Computed values

Within binary-encounter-Bethe (BEB) theory on Hartree-Fock orbitals with an ωB97M-V threshold, gaseous Nb(SH)3 (name: tris(sulfanyl)niobium) (remark: not checked against measurements; Hartree-Fock's electronic state may differ from DFT's) is found to have a σ_ion (total, electron impact, 50 eV) of 16.3 Å², a σ_ion (total, electron impact, 70 eV) of 16.5 Å², a σ_ion (total, electron impact, 100 eV) of 15.5 Å², a σ_ion (total, electron impact, 200 eV) of 11.7 Å², a σ_ion (total, electron impact, 500 eV) of 6.64 Å² and a σ_ion (total, electron impact, 1000 eV) of 3.96 Å².
gaseous Co(CO)(NO) (name: carbonyl(nitrosyl)cobalt) was studied in binary-encounter-Bethe (BEB) theory on Hartree-Fock orbitals with an ωB97M-V threshold (remark: not checked against measurements; its ionization threshold is unsure; Hartree-Fock's electronic state may differ from DFT's; spin-contaminated), where its σ_ion (total, electron impact, 50 eV) equals 6.79 Å², its σ_ion (total, electron impact, 70 eV) equals 7.73 Å², its σ_ion (total, electron impact, 100 eV) equals 8.09 Å², its σ_ion (total, electron impact, 200 eV) equals 7.31 Å², its σ_ion (total, electron impact, 500 eV) equals 4.84 Å² and its σ_ion (total, electron impact, 1000 eV) equals 3.10 Å².
gaseous Mo(NtBu)(NMe2) (name: (tert-butylimido)(dimethylamido)molybdenum) was studied in binary-encounter-Bethe (BEB) theory on Hartree-Fock orbitals with an ωB97M-V threshold (remark: not checked against measurements; Hartree-Fock's electronic state may differ from DFT's), where its σ_ion (total, electron impact, 50 eV) equals 23.6 Å², its σ_ion (total, electron impact, 70 eV) equals 25.1 Å², its σ_ion (total, electron impact, 100 eV) equals 24.5 Å², its σ_ion (total, electron impact, 200 eV) equals 19.6 Å², its σ_ion (total, electron impact, 500 eV) equals 11.5 Å² and its σ_ion (total, electron impact, 1000 eV) equals 7.00 Å².
gaseous SnMe(NH2)2 (name: diamido(methyl)tin) was studied in binary-encounter-Bethe (BEB) theory on Hartree-Fock orbitals with an ωB97M-V threshold (remark: not checked against measurements), where its σ_ion (total, electron impact, 50 eV) equals 11.7 Å², its σ_ion (total, electron impact, 70 eV) equals 12.2 Å², its σ_ion (total, electron impact, 100 eV) equals 11.7 Å², its σ_ion (total, electron impact, 200 eV) equals 9.11 Å², its σ_ion (total, electron impact, 500 eV) equals 5.26 Å² and its σ_ion (total, electron impact, 1000 eV) equals 3.17 Å².
Within binary-encounter-Bethe (BEB) theory on Hartree-Fock orbitals with an ωB97M-V threshold, gaseous Ru(NH3) (name: ammineruthenium) (remark: not checked against measurements; Hartree-Fock's electronic state may differ from DFT's; a ground state's spin is unsure) is found to have a σ_ion (total, electron impact, 50 eV) of 9.96 Å², a σ_ion (total, electron impact, 70 eV) of 10.0 Å², a σ_ion (total, electron impact, 100 eV) of 9.52 Å², a σ_ion (total, electron impact, 200 eV) of 7.49 Å², a σ_ion (total, electron impact, 500 eV) of 4.43 Å² and a σ_ion (total, electron impact, 1000 eV) of 2.70 Å².
gaseous BH(NMe2)2 (name: bis(dimethylamino)borane) was studied in binary-encounter-Bethe (BEB) theory on Hartree-Fock orbitals with an ωB97M-V threshold (remark: not checked against measurements), where its σ_ion (total, electron impact, 50 eV) equals 16.3 Å², its σ_ion (total, electron impact, 70 eV) equals 17.5 Å², its σ_ion (total, electron impact, 100 eV) equals 17.1 Å², its σ_ion (total, electron impact, 200 eV) equals 13.6 Å², its σ_ion (total, electron impact, 500 eV) equals 8.01 Å² and its σ_ion (total, electron impact, 1000 eV) equals 4.86 Å².
Within binary-encounter-Bethe (BEB) theory on Hartree-Fock orbitals with an ωB97M-V threshold, gaseous Hf(MeCp)2 (name: bis(methylcyclopentadienyl)hafnium) (remark: not checked against measurements; Hartree-Fock's electronic state may differ from DFT's; a ground state's spin is unsure) is found to have a σ_ion (total, electron impact, 50 eV) of 31.4 Å², a σ_ion (total, electron impact, 70 eV) of 32.6 Å², a σ_ion (total, electron impact, 100 eV) of 31.3 Å², a σ_ion (total, electron impact, 200 eV) of 24.4 Å², a σ_ion (total, electron impact, 500 eV) of 14.2 Å² and a σ_ion (total, electron impact, 1000 eV) of 8.56 Å².
gaseous IrCp(CO) (name: carbonyl(cyclopentadienyl)iridium) was studied in binary-encounter-Bethe (BEB) theory on Hartree-Fock orbitals with an ωB97M-V threshold (remark: not checked against measurements; Hartree-Fock's electronic state may differ from DFT's; a ground state's spin is unsure), where its σ_ion (total, electron impact, 50 eV) equals 17.5 Å², its σ_ion (total, electron impact, 70 eV) equals 18.7 Å², its σ_ion (total, electron impact, 100 eV) equals 18.4 Å², its σ_ion (total, electron impact, 200 eV) equals 14.9 Å², its σ_ion (total, electron impact, 500 eV) equals 8.89 Å² and its σ_ion (total, electron impact, 1000 eV) equals 5.44 Å².
gaseous SiH2Ph (name: dihydrido(phenyl)silicon) was studied in binary-encounter-Bethe (BEB) theory on Hartree-Fock orbitals with an ωB97M-V threshold (remark: not checked against measurements), where its σ_ion (total, electron impact, 50 eV) equals 15.7 Å², its σ_ion (total, electron impact, 70 eV) equals 16.4 Å², its σ_ion (total, electron impact, 100 eV) equals 15.7 Å², its σ_ion (total, electron impact, 200 eV) equals 12.2 Å², its σ_ion (total, electron impact, 500 eV) equals 7.05 Å² and its σ_ion (total, electron impact, 1000 eV) equals 4.25 Å².
Within binary-encounter-Bethe (BEB) theory on Hartree-Fock orbitals with an ωB97M-V threshold, gaseous Mo(C2Me2)(CO)4 (name: (2-butyne)tetracarbonylmolybdenum) (remark: not checked against measurements; Hartree-Fock's electronic state may differ from DFT's) is found to have a σ_ion (total, electron impact, 50 eV) of 22.0 Å², a σ_ion (total, electron impact, 70 eV) of 24.1 Å², a σ_ion (total, electron impact, 100 eV) of 24.1 Å², a σ_ion (total, electron impact, 200 eV) of 19.9 Å², a σ_ion (total, electron impact, 500 eV) of 12.1 Å² and a σ_ion (total, electron impact, 1000 eV) of 7.45 Å².
gaseous AlH(OH) (name: hydrido(hydroxo)aluminium) was studied in binary-encounter-Bethe (BEB) theory on Hartree-Fock orbitals with an ωB97M-V threshold (remark: not checked against measurements), where its σ_ion (total, electron impact, 50 eV) equals 5.31 Å², its σ_ion (total, electron impact, 70 eV) equals 5.42 Å², its σ_ion (total, electron impact, 100 eV) equals 5.15 Å², its σ_ion (total, electron impact, 200 eV) equals 3.98 Å², its σ_ion (total, electron impact, 500 eV) equals 2.31 Å² and its σ_ion (total, electron impact, 1000 eV) equals 1.39 Å².
Within binary-encounter-Bethe (BEB) theory on Hartree-Fock orbitals with an ωB97M-V threshold, gaseous AlH(OH2) (name: aquahydridoaluminium) (remark: not checked against measurements; a structure keeps a stray imaginary mode) is found to have a σ_ion (total, electron impact, 50 eV) of 7.38 Å², a σ_ion (total, electron impact, 70 eV) of 7.13 Å², a σ_ion (total, electron impact, 100 eV) of 6.49 Å², a σ_ion (total, electron impact, 200 eV) of 4.76 Å², a σ_ion (total, electron impact, 500 eV) of 2.67 Å² and a σ_ion (total, electron impact, 1000 eV) of 1.59 Å².
Within binary-encounter-Bethe (BEB) theory on Hartree-Fock orbitals with an ωB97M-V threshold, gaseous Ir(C2H4)(CO) (name: carbonyl(ethylene)iridium) (remark: not checked against measurements; Hartree-Fock's electronic state may differ from DFT's) is found to have a σ_ion (total, electron impact, 50 eV) of 13.3 Å², a σ_ion (total, electron impact, 70 eV) of 14.1 Å², a σ_ion (total, electron impact, 100 eV) of 13.8 Å², a σ_ion (total, electron impact, 200 eV) of 11.2 Å², a σ_ion (total, electron impact, 500 eV) of 6.70 Å² and a σ_ion (total, electron impact, 1000 eV) of 4.10 Å².
Within binary-encounter-Bethe (BEB) theory on Hartree-Fock orbitals with an ωB97M-V threshold, gaseous Ta(NMe2) (name: (dimethylamido)tantalum) (remark: not checked against measurements; its ionization threshold is unsure; Hartree-Fock's electronic state may differ from DFT's) is found to have a σ_ion (total, electron impact, 50 eV) of 13.8 Å², a σ_ion (total, electron impact, 70 eV) of 14.1 Å², a σ_ion (total, electron impact, 100 eV) of 13.4 Å², a σ_ion (total, electron impact, 200 eV) of 10.3 Å², a σ_ion (total, electron impact, 500 eV) of 5.96 Å² and a σ_ion (total, electron impact, 1000 eV) of 3.59 Å².
Within binary-encounter-Bethe (BEB) theory on Hartree-Fock orbitals with an ωB97M-V threshold, gaseous Ru(Me-amd)2(CO)2 (name: dicarbonylbis(N,N'-dimethylacetamidinato)ruthenium) (remark: not checked against measurements; Hartree-Fock's electronic state may differ from DFT's) is found to have a σ_ion (total, electron impact, 50 eV) of 35.5 Å², a σ_ion (total, electron impact, 70 eV) of 38.4 Å², a σ_ion (total, electron impact, 100 eV) of 38.1 Å², a σ_ion (total, electron impact, 200 eV) of 31.1 Å², a σ_ion (total, electron impact, 500 eV) of 18.7 Å² and a σ_ion (total, electron impact, 1000 eV) of 11.4 Å².
gaseous Ru(OAc) (name: (acetato)ruthenium) was studied in binary-encounter-Bethe (BEB) theory on Hartree-Fock orbitals with an ωB97M-V threshold (remark: not checked against measurements; Hartree-Fock's electronic state may differ from DFT's), where its σ_ion (total, electron impact, 50 eV) equals 12.2 Å², its σ_ion (total, electron impact, 70 eV) equals 13.2 Å², its σ_ion (total, electron impact, 100 eV) equals 13.2 Å², its σ_ion (total, electron impact, 200 eV) equals 11.0 Å², its σ_ion (total, electron impact, 500 eV) equals 6.75 Å² and its σ_ion (total, electron impact, 1000 eV) equals 4.16 Å².
Within binary-encounter-Bethe (BEB) theory on Hartree-Fock orbitals with an ωB97M-V threshold, gaseous BiI2 (name: bismuth diiodide) (remark: not checked against measurements) is found to have a σ_ion (total, electron impact, 50 eV) of 15.6 Å², a σ_ion (total, electron impact, 70 eV) of 15.1 Å², a σ_ion (total, electron impact, 100 eV) of 13.6 Å², a σ_ion (total, electron impact, 200 eV) of 9.65 Å², a σ_ion (total, electron impact, 500 eV) of 5.20 Å² and a σ_ion (total, electron impact, 1000 eV) of 3.04 Å².
gaseous TiCp2 (name: bis(cyclopentadienyl)titanium) was studied in binary-encounter-Bethe (BEB) theory on Hartree-Fock orbitals with an ωB97M-V threshold (remark: not checked against measurements; Hartree-Fock's electronic state may differ from DFT's), where its σ_ion (total, electron impact, 50 eV) equals 26.4 Å², its σ_ion (total, electron impact, 70 eV) equals 27.5 Å², its σ_ion (total, electron impact, 100 eV) equals 26.4 Å², its σ_ion (total, electron impact, 200 eV) equals 20.8 Å², its σ_ion (total, electron impact, 500 eV) equals 12.1 Å² and its σ_ion (total, electron impact, 1000 eV) equals 7.35 Å².
gaseous InMe(SiH3) (name: methyl(silyl)indium) was studied in binary-encounter-Bethe (BEB) theory on Hartree-Fock orbitals with an ωB97M-V threshold (remark: not checked against measurements), where its σ_ion (total, electron impact, 50 eV) equals 11.9 Å², its σ_ion (total, electron impact, 70 eV) equals 12.1 Å², its σ_ion (total, electron impact, 100 eV) equals 11.4 Å², its σ_ion (total, electron impact, 200 eV) equals 8.82 Å², its σ_ion (total, electron impact, 500 eV) equals 5.16 Å² and its σ_ion (total, electron impact, 1000 eV) equals 3.14 Å².
Within binary-encounter-Bethe (BEB) theory on Hartree-Fock orbitals with an ωB97M-V threshold, gaseous MoCpCl(CO) (name: carbonylchloro(cyclopentadienyl)molybdenum) (remark: not checked against measurements; Hartree-Fock's electronic state may differ from DFT's) is found to have a σ_ion (total, electron impact, 50 eV) of 19.2 Å², a σ_ion (total, electron impact, 70 eV) of 20.5 Å², a σ_ion (total, electron impact, 100 eV) of 20.1 Å², a σ_ion (total, electron impact, 200 eV) of 16.2 Å², a σ_ion (total, electron impact, 500 eV) of 9.60 Å² and a σ_ion (total, electron impact, 1000 eV) of 5.85 Å².
gaseous Mg(OMe) (name: methoxomagnesium) was studied in binary-encounter-Bethe (BEB) theory on Hartree-Fock orbitals with an ωB97M-V threshold (remark: not checked against measurements), where its σ_ion (total, electron impact, 50 eV) equals 7.53 Å², its σ_ion (total, electron impact, 70 eV) equals 7.68 Å², its σ_ion (total, electron impact, 100 eV) equals 7.30 Å², its σ_ion (total, electron impact, 200 eV) equals 5.67 Å², its σ_ion (total, electron impact, 500 eV) equals 3.29 Å² and its σ_ion (total, electron impact, 1000 eV) equals 1.98 Å².
Within binary-encounter-Bethe (BEB) theory on Hartree-Fock orbitals with an ωB97M-V threshold, gaseous SiH3(NsBu2) (name: (di-sec-butylamino)silane (DSBAS)) (remark: not checked against measurements) is found to have a σ_ion (total, electron impact, 50 eV) of 25.3 Å², a σ_ion (total, electron impact, 70 eV) of 27.0 Å², a σ_ion (total, electron impact, 100 eV) of 26.2 Å², a σ_ion (total, electron impact, 200 eV) of 20.7 Å², a σ_ion (total, electron impact, 500 eV) of 12.1 Å² and a σ_ion (total, electron impact, 1000 eV) of 7.29 Å².
Within binary-encounter-Bethe (BEB) theory on Hartree-Fock orbitals with an ωB97M-V threshold, gaseous Si(OtBu) (name: (tert-butoxo)silicon) (remark: not checked against measurements) is found to have a σ_ion (total, electron impact, 50 eV) of 14.6 Å², a σ_ion (total, electron impact, 70 eV) of 15.4 Å², a σ_ion (total, electron impact, 100 eV) of 14.8 Å², a σ_ion (total, electron impact, 200 eV) of 11.7 Å², a σ_ion (total, electron impact, 500 eV) of 6.81 Å² and a σ_ion (total, electron impact, 1000 eV) of 4.12 Å².
gaseous InMe(OSiMe3) (name: methyl(trimethylsiloxo)indium) was studied in binary-encounter-Bethe (BEB) theory on Hartree-Fock orbitals with an ωB97M-V threshold (remark: not checked against measurements), where its σ_ion (total, electron impact, 50 eV) equals 19.0 Å², its σ_ion (total, electron impact, 70 eV) equals 20.2 Å², its σ_ion (total, electron impact, 100 eV) equals 19.7 Å², its σ_ion (total, electron impact, 200 eV) equals 15.8 Å², its σ_ion (total, electron impact, 500 eV) equals 9.41 Å² and its σ_ion (total, electron impact, 1000 eV) equals 5.75 Å².